HSE06 gives the W–H complex (W_{Hf}–H_{i}) in ordered Hf0.5Zr0.5O2 (Pc, monoclinic) (polar orthorhombic phase, Hf and Zr in alternate (001) planes, charge 0, spin 1/2, about C1 symmetry, nucleus: W with 1 H at 1.65 Å and 7 O at 2.05 to 2.22 Å, part of the defect and with the most spin) (remark: transition-metal guests' couplings missed their lab check; much of the isotropic part may be the PAW potential's error; the PAW potential made test molecules' isotropic parts too large; the orbital term is left out, and may be large; the isotropic part lacks core polarization; in a test radical the isotropic part was over 25% off the all-electron value) an isotropic hyperfine parameter a for ¹⁸³W of -215 MHz.